compound  case  theory  remark  result
rearranged form of α-cristobalite SiO2(101) with NH2, after replacing 1.2 NH2 per nm² by Cl  1.63 nm² cell  r2SCAN+rVV10  the surface is metastable, as it has a lower form  mean Bader charge (added Cl bonded to 1 Si) -0.80 e; mean Cl-Si bond length (added Cl bonded to 1 Si) 2.047 Å
pristine AlN(10-10) after adsorption of 9.7 HF/nm²  0.93 nm² cell  r2SCAN+rVV10  a rebuilt layer, which a real surface needn't reach  mean Bader charge (added H bonded to 1 N) 0.43 e; mean H-N bond length (added H bonded to 1 N) 1.023 Å
Si(100)-(2×1), with one H on each dimer atom, after adsorbing 5.1 HF per nm²  1.18 nm² cell  r2SCAN+rVV10  a rebuilt layer, which a real surface needn't reach  mean Bader charge (added H bonded to 1 Si) -0.66 e; mean H-Si bond length (added H bonded to 1 Si) 1.485 Å
initially bare m-ZrO2(-111) after adsorption of 0.8 HBr/nm²  1.33 nm² cell  r2SCAN+rVV10  -  mean Bader charge (added H bonded to 1 O) 0.60 e; mean H-O bond length (added H bonded to 1 O) 0.966 Å
initially bare NiO(100), after replacing 0.7 O per nm² by 2 Cl each  1.38 nm² cell  r2SCAN+rVV10  -  mean Bader charge (added Cl bonded to 4 Ni) -0.64 e; mean Cl-Ni bond length (added Cl bonded to 4 Ni) 2.416 Å
rearranged hydroxyl-terminated (OH) hexagonal La2O3(0001) slab after HCl adsorption at 6.7 molecules nm⁻²  1.20 nm² cell  r2SCAN+rVV10  a rebuilt layer, which a real surface needn't reach  mean Bader charge (added Cl bonded to 3 La) -0.76 e; mean Cl-La bond length (added Cl bonded to 3 La) 3.036 Å
hydroxylated (111) surface of MgO bearing 13.1 bridging OH groups per nm², following uptake of 6.6 HF molecules per nm²  0.92 nm² cell  r2SCAN+rVV10  a rebuilt layer, which a real surface needn't reach  mean Bader charge (added H bonded to 1 O) 0.63 e; mean H-O bond length (added H bonded to 1 O) 0.980 Å
initially pristine α-Al2O3(0001) with HCl adsorbed at 7.3 nm⁻²  1.37 nm² cell  r2SCAN+rVV10  a rebuilt layer, which a real surface needn't reach  mean Bader charge (added H bonded to 1 O) 0.62 e; mean H-O bond length (added H bonded to 1 O) 0.974 Å
initially bare GaAs(110), after adsorbing 0.7 HF per nm²  1.35 nm² cell  r2SCAN+rVV10  -  mean Bader charge (added F bonded to 1 Ga) -0.75 e; mean F-Ga bond length (added F bonded to 1 Ga) 1.775 Å
initially bare bixbyite In2O3(111), after adsorbing 3.4 HBr per nm²  1.78 nm² cell  r2SCAN+rVV10  -  mean Bader charge (added Br bonded to 2 In) -0.58 e; mean Br-In bond length (added Br bonded to 2 In) 2.790 Å
clean NiAl(110) surface after uptake of 1.1 N atoms/nm²  0.92 nm² cell  r2SCAN+rVV10  -  mean Bader charge (added N bonded to 3 Al and 2 Ni) -2.02 e; mean N-Al bond length (added N bonded to 3 Al and 2 Ni) 2.050 Å; mean N-Ni bond length (added N bonded to 3 Al and 2 Ni) 1.856 Å
initially clean monoclinic HfO2(-111) with 5.3 O per nm² each replaced by 2 F  1.31 nm² cell  r2SCAN+rVV10  -  mean Bader charge (added F bonded to 2 Hf) -0.75 e; mean F-Hf bond length (added F bonded to 2 Hf) 2.144 Å
originally adsorbate-free Ge(100) with buckled dimer rows in p(2×2) order, with 1.6 F nm⁻² added by adsorption  1.28 nm² cell  r2SCAN+rVV10  -  mean Bader charge (added F bonded to 1 Ge) -0.72 e; mean F-Ge bond length (added F bonded to 1 Ge) 1.755 Å
wurtzite ZnO(0001), hydroxylated (5.6 bridging OH nm⁻²), after HF uptake of 0.9 nm⁻²  1.08 nm² cell  r2SCAN+rVV10  a rebuilt layer, which a real surface needn't reach; the polar slab has an unscreened field  mean Bader charge (added F bonded to 3 Zn) -0.80 e; mean F-Zn bond length (added F bonded to 3 Zn) 2.166 Å
hydroxylated β-Ga2O3(010), with 5.8 terminal OH and 5.8 bridging OH per nm², after replacing 2.9 OH per nm² by Br  1.37 nm² cell  r2SCAN+rVV10  -  mean Bader charge (added Br bonded to 1 Ga) -0.57 e; mean Br-Ga bond length (added Br bonded to 1 Ga) 2.377 Å
initially bare Al(110), after adsorbing 4.4 I per nm²  0.90 nm² cell  r2SCAN+rVV10  -  mean Bader charge (added I bonded to 2 Al) -0.74 e; mean I-Al bond length (added I bonded to 2 Al) 2.788 Å
rearranged NH2/NH-terminated amorphous Si3N4 after adsorption of 1.7 HF/nm²  1.16 nm² cell  r2SCAN+rVV10  a rebuilt layer, which a real surface needn't reach; one patch of a glass that a learned potential made  mean Bader charge (added H bonded to 1 N) 0.39 e; mean H-N bond length (added H bonded to 1 N) 1.010 Å
GaN(0001), with OH on three in four of the top Ga atoms and H2O on the rest, after adsorbing 3.8 HCl per nm²  1.05 nm² cell  r2SCAN+rVV10  a rebuilt layer, which a real surface needn't reach; the polar slab has an unscreened field; the starting surface has a lower form  mean Bader charge (added Cl bonded to 1 Ga) -0.60 e; mean Cl-Ga bond length (added Cl bonded to 1 Ga) 2.159 Å
initially bare Mo(110), after adsorbing 1.2 Cl per nm²  0.84 nm² cell  r2SCAN+rVV10  -  mean Bader charge (added Cl bonded to 3 Mo) -0.65 e; mean Cl-Mo bond length (added Cl bonded to 3 Mo) 2.550 Å
O/Cu(100) with 11.8 O atoms nm⁻² adsorbed on the originally clean surface  1.01 nm² cell  r2SCAN+rVV10  a rebuilt layer, which a real surface needn't reach  mean Bader charge (added O bonded to 4 Cu) -1.11 e; mean O-Cu bond length (added O bonded to 4 Cu) 1.901 Å
hydroxylated anatase TiO2(001), with 4.7 terminal OH per nm², after replacing 0.8 OH per nm² by Cl  1.28 nm² cell  r2SCAN+rVV10  a rebuilt layer, which a real surface needn't reach  mean Bader charge (added Cl bonded to 1 Ti) -0.62 e; mean Cl-Ti bond length (added Cl bonded to 1 Ti) 2.310 Å
initially bare NiSi(010) surface (Pnma, shortest axis b) at an adsorbed Br coverage of 14.2 nm⁻²  1.13 nm² cell  r2SCAN+rVV10  a rebuilt layer, which a real surface needn't reach; the starting surface has a lower form  mean Bader charge (added Br bonded to 1 Si) -0.66 e; mean Br-Si bond length (added Br bonded to 1 Si) 2.246 Å
4H-SiC(0001), with one H on each top Si atom, after adsorbing 2.0 HCl per nm²  0.98 nm² cell  r2SCAN+rVV10  a rebuilt layer, which a real surface needn't reach; on the hexagonally stacked one of this polytype's two terraces  mean Bader charge (added Cl bonded to 1 Si) -0.79 e; mean Cl-Si bond length (added Cl bonded to 1 Si) 2.071 Å
OH-terminated a-Ta2O5 with 4.7 HF/nm² adsorbed (rearranged structure)  1.27 nm² cell  r2SCAN+rVV10  a rebuilt layer, which a real surface needn't reach; one patch of a glass that a learned potential made  mean Bader charge (added H bonded to 1 O) 0.64 e; mean H-O bond length (added H bonded to 1 O) 0.975 Å
hydroxylated rutile SnO2(110), with 4.7 terminal OH and 4.7 bridging OH per nm², after replacing 0.8 OH per nm² by F  1.29 nm² cell  r2SCAN+rVV10  sensitive to the slab's thickness  mean Bader charge (added F bonded to 1 Sn) -0.76 e; mean F-Sn bond length (added F bonded to 1 Sn) 1.978 Å